Q: What does B2GP-PLYP-D3(BJ)//ωB97X-D3(BJ) give for the gas-phase ion-pair formation e⁻ + TiCl(NH2) → TiCl⁺ + NH2⁻ + e⁻ (remark: not checked against measurements)?
A: The thermochemical threshold at 0 K is 10.37 eV.

Q: What does r2SCAN-D4//ωB97X-D3(BJ) give for the gas-phase dissociative ionization e⁻ + Ni(CO)2(PF3) → Ni(CO)2 + PF3⁺ + 2 e⁻ (remark: not checked against measurements)?
A: The thermochemical threshold at 0 K is 12.51 eV.

Q: What does B2GP-PLYP-D3(BJ)//ωB97X-D3(BJ) give for the gas-phase ion-pair formation e⁻ + CH3CO → CH2=C=O⁺ + H⁻ + e⁻ (parent molecule: acetyl radical) (remark: not checked against measurements)?
A: The thermochemical threshold at 0 K is 10.75 eV.

Q: What does B2GP-PLYP-D3(BJ)//ωB97X-D3(BJ) give for dissociative electron attachment to gas-phase TiF2 yielding F⁻ and TiF (remark: not checked against measurements)?
A: The thermochemical threshold at 0 K is 3.10 eV.

Task: estimate the B2GP-PLYP-D3(BJ)//ωB97X-D3(BJ) result for the gas-phase dissociative ionization e⁻ + Mo(C4H6)(CO) → Mo(CO)⁺ + 1,3-C4H6 + 2 e⁻ (ligand: butadiene) (remark: not checked against measurements).
Answer: thermochemical threshold at 0 K 9.58 eV

Task: estimate the r2SCAN-D4//ωB97X-D3(BJ) result for dissociative ionization of gaseous ZnCl(OH) to ZnCl⁺ + OH + 2e⁻ by electron impact (remark: not checked against measurements).
Answer: thermochemical threshold at 0 K 13.15 eV

Task: estimate the ωB97M-V//ωB97X-D3(BJ) result for the gas-phase dissociative electron attachment e⁻ + TaCl3(OtBu) → TaCl3 + OtBu⁻ (remark: not checked against measurements; a ground state's spin is unsure; spin-contaminated).
Answer: thermochemical threshold at 0 K 2.84 eV

Task: estimate the ωB97M-V//ωB97X-D3(BJ) result for the gas-phase dissociative electron attachment e⁻ + MoOCl(NMe2) → MoCl(NMe2) + O⁻ (remark: not checked against measurements; a ground state's spin is unsure).
Answer: thermochemical threshold at 0 K 4.97 eV

Q: What does B2GP-PLYP-D3(BJ)//ωB97X-D3(BJ) give for the gas-phase DEA channel Rh(O2CH)2 + e⁻ → Rh(O2CH) + O2CH⁻ (remark: not checked against measurements)?
A: The thermochemical threshold at 0 K is 0.41 eV.

Task: estimate the PBE0-D3(BJ)//ωB97X-D3(BJ) result for the gas-phase dissociative electron attachment e⁻ + Co(NH2)(chd) → Co(chd)⁻ + NH2 (chd: 1,3-cyclohexadiene) (remark: not checked against measurements; a ground state's spin is unsure).
Answer: thermochemical threshold at 0 K 2.91 eV

Q: What does PBE0-D3(BJ)//ωB97X-D3(BJ) give for the dissociative attachment process e + CF3OCF=CF2 → F⁻ + CF3OCCF2 in the gas phase (parent molecule: perfluoro(methyl vinyl ether)) (remark: not checked against measurements)?
A: The thermochemical threshold at 0 K is 1.94 eV.

Task: estimate the CCSD(T)//ωB97X-D3(BJ) result for the gas-phase dissociative ionization e⁻ + BH2(vinyl) → BH2⁺ + C2H3 + 2 e⁻ (remark: not checked against measurements).
Answer: thermochemical threshold at 0 K 13.20 eV

Q: What does B2GP-PLYP-D3(BJ)//ωB97X-D3(BJ) give for the gas-phase ion-pair formation e⁻ + Mo(MeCp)(NO) → Mo(MeCp)⁺ + NO⁻ + e⁻ (remark: not checked against measurements; a ground state's spin is unsure; spin-contaminated)?
A: The thermochemical threshold at 0 K is 8.71 eV.

Q: What does r2SCAN-D4//ωB97X-D3(BJ) give for the gas-phase dissociative electron attachment e⁻ + TaMeCl3 → TaCl3 + CH3⁻ (remark: not checked against measurements; a ground state's spin is unsure)?
A: The thermochemical threshold at 0 K is 2.85 eV.

Q: What does PBE0-D3(BJ)//ωB97X-D3(BJ) give for the gas-phase DEA channel Ga(NH2)2 + e⁻ → Ga(NH2) + NH2⁻ (remark: not checked against measurements)?
A: The thermochemical threshold at 0 K is 1.10 eV.

Task: estimate the CCSD(T)//ωB97X-D3(BJ) result for the gas-phase dissociative electron attachment e⁻ + Si(OH)3(OEt) → Si(OH)3 + OEt⁻ (remark: not checked against measurements).
Answer: thermochemical threshold at 0 K 3.75 eV